compound & space group & system & functional & remark & result \\
\hline
In-Zn-O in the amorphous phase (In:Zn at. ratio 1:2) & - & O atom (bonded to 2 In and 2 Zn; 3.35 Å from the defect) at an O vacancy with one H 2.6 Å away (charge -1; as H on metal; the missing O was bonded to 2 In and 1 Zn; the metals nearest to the vacant site are Zn at 1.7 Å, In at 1.7 Å, In at 1.9 Å, In at 3.2 Å and Zn at 3.7 Å) & r2SCAN & such values missed their lab check; a learned potential made the glass; metals trap two of the electrons, and in HSE06 such forms are almost never as stable as charge +1 & nuclear quadrupole coupling constant C_Q of ¹⁷O 1.64 MHz; quadrupolar asymmetry parameter ηQ 0.72 \\
capacitor at V = 0 (film: wurtzite Ga0.67Sc0.33N (0001), both electrodes: HfN (111) with Hf termination) & - & 8 cation planes thick, ordered alloy with zigzag chains of the rarer cation, rock-salt HfN strained to fit the film, single domain, at the interface that the polarization points toward & r²SCAN+rVV10 & not checked against measurements; an interface reacted & out-of-plane separation Δz between the film's outermost cations and the electrode's terminating plane 2.94 angstrom; electrode rumpling (first atomic layer) 0.03 angstrom; net charge of the nearer electrode half by Bader partitioning, normalised to interface area 14.20 e/nm²; average net Bader charge of the outermost N in the film -1.75 e; max. height of film N above the film's terminating cation layer 2.00 angstrom \\
rock-salt MgO with 4 Al for Mg and 2 Mg vacancies in 16 formula units & - & lowest arrangement found, stress-free, space group C2/m & HSE06 on r²SCAN+rVV10 geometries & not checked against measurements & computed E_gap 6.85 eV \\
Ga1 Sb1 & F-43m & P_Sb at the Ga core of the 30° Shockley partial dislocation, Burgers vector 1/6⟨112⟩, line along ⟨110⟩, glide plane (111), core structure: glide set, with its core atoms paired along the line, one defect per 17.3 Å of line & r2SCAN & this method missed its lab check in Si & defect–dislocation interaction energy, attraction counted as positive, Fermi energy 0.09 eV above the valence band edge 0.20 eV; defect–dislocation interaction energy, attraction counted as positive, Fermi energy 0.36 eV above the valence band edge 0.20 eV \\
aqueous cleavage of the Hf-O bond of Hf(OH)3-OAl(OH)2(H2O) (a cluster model of doped or mixed HfO2) by F⁻ & - & 3 additional explicit waters, etchant concentration 1 mol/L, via initial coordination of the entering group to the metal & LC-ωPBE-D3(BJ)/SMD//B3LYP-D4 & this method missed its lab check; the change with temperature is unreliable; the metal has fewer neighbors than in many solids, so may react far more easily than its film; the metal may hold too few waters; ωB97M-V's barriers on metals are below measured ones; forms with a further bridge, which can be much lower, were left out & log10 of the reaction rate per bond in 1/s from the Eyring equation at 80 °C with 1 M etchant 4.6 \\
Mo1 P1 & P-6m2 & silicon impurity atoms dissolved, element-rich limits at μi = μi(pure element) or where a vacancy formation energy reaches zero, other compounds neglected & PBEsol on r²SCAN geometries & not checked against measurements & equilibrium interstitial diffusion activation energy Q in the Mo-rich limit, measured from its lowest-energy site 6.38 eV; equilibrium interstitial diffusion activation energy Q in the P-rich limit, measured from its lowest-energy site 4.86 eV \\
monoclinic HfO2(001) on amorphous SiO2 & - & Hf atom (bonded to 6 O at 2.01 to 2.23 Å; 2.2 Å from the defect's centre; 4.0 Å into the monoclinic HfO2 from the interface) at an O vacancy (charge 0; 2.5 Å into the monoclinic HfO2 from the interface) in a stack & HSE06 ΔSCF & atoms' shifts narrowly missed their lab check; one small model of the interface; the frozen core made Hf's shifts 21% too large in test molecules & Hf 4f BE shift vs. the same atom without the defect -0.62 eV \\
ZrO2 in the tetragonal P42/nmc phase with 6.25% barium and 12.5% niobium substitution on the cation sublattice & - & 0 GPa, Zr26Nb4Ba2O64 quasirandom supercell, single configuration & r2SCAN & not checked against measurements; the tetragonal cell is distorted, and is tetragonal only on average & pseudocubic short-axis length 5.144 angstrom; intermediate-length cell edge in the pseudocubic setting 5.162 angstrom; largest pseudocubic lattice parameter 5.371 angstrom \\
InAlP2 in the P-4m2 structure with 12.5% Sn occupancy of the In sublattice (1.4×10²¹ cm⁻³) & - & non-SOC calculation, ordered alloy host at its undoped r2SCAN lattice constants, periodic neutral impurity array & r2SCAN & the same calculation in HSE06 missed its lab check & computed ΔEg on doping (host-like band edges) -0.054 eV \\
amorphous In-Ga oxide (In:Ga = 2:1) & - & O atom (bonded to 2 In and 1 Ga at 1.82 to 2.14 Å), defect-free, quenched sample 5 & LAK on r²SCAN geometries & such values missed their lab check; a learned potential made the glass & nuclear quadrupole coupling constant C_Q of ¹⁷O 4.60 MHz \\
the gas-phase abstraction Cu(P(CH3)3)Cp + OH → Cu(P(CH2)(CH3)2)Cp + H2O & - & - & PBE0-D3(BJ)//ωB97X-D3(BJ) & the same calculation in ωB97M-V missed its lab check on transition metals' reaction enthalpies & enthalpy of reaction at 298 K -73.4 kJ/mol \\
reaction Rh(CH2CHCHCH2)(Cp)* + O* → Rh(cyclo[CCHCHCHCH])(CH2CHCHCH2)* + OH* on Rh(211) precovered with 7.9 O per nm² & - & supercell area of 1.78 nm² & r²SCAN+rVV10//rev-vdW-DF2 & the same calculation in rev-vdW-DF2 missed its lab check on clean surfaces' barriers; the layer rearranges into a higher form than its reference, and a lower one may exist; the barrier may be too high, as the path starts above the reactants' lowest state; the surface itself rearranges; the slab's lower magnetic state isn't used & barrier height from the separately adsorbed reactants 1.80 eV \\
clean AlAs(110) surface & - & reaction GaCl(g) → GaCl* (adsorption of a growth species), cell area 1.36 nm² & HSE06-D3(BJ)//r²SCAN+rVV10 & not checked against measurements & ΔEad, negative if the adsorbate is bound -1.90 eV \\
β-Si3N4(0001) with 6.0 NH2 and 6.0 NH per nm² & - & etch step (*N)2(*NH)SiBr + HF(g) + H2O(g) → (*N)2(*NH)SiF + HBr(g) + H2O(g) (HF replacing Br, with H2O as the proton's relay), 1.50 nm² cell & HSE06-D3(BJ)//r²SCAN+rVV10 with a ωB97M-V cluster correction & r2SCAN+rVV10 missed its lab check on barriers; a higher saddle may lie on the way; a proton is already shared or passed in the adsorbed state; the saddle covers only part of the step & Ea (from the adsorbed state) 1.79 eV \\
amorphous 10:1:1 indium-gallium-zinc oxide & - & O atom (bonded to 2 In and 1 Ga; 3.20 Å from the defect) at an O vacancy with one H 3.1 Å away (charge -1; as H on metal; the missing O was bonded to 4 In; the metals nearest to the vacant site are In at 1.7 Å, In at 1.9 Å, In at 2.2 Å, In at 3.1 Å and In at 3.7 Å) & LAK on r²SCAN geometries & such values missed their lab check; a learned potential made the glass; it may ionize in a larger cell; metals trap two of the electrons, and in HSE06 such forms are almost never as stable as charge +1 & nuclear quadrupole coupling constant C_Q of ¹⁷O 3.06 MHz \\
hexagonal La2O3 & P-3m1 & Zn on La's site, charge +2, spin 3/2, about C3v symmetry, nucleus: La with 7 O at 2.34 to 2.76 Å, 2.75 Å from the atom with the most spin, mean of 3 alike & DD-PBE0 on HSE06 geometries & a lower, rearranged state exists; the ground state is unsure & atomic spin population (Voronoi partitioning) -0.010 electrons \\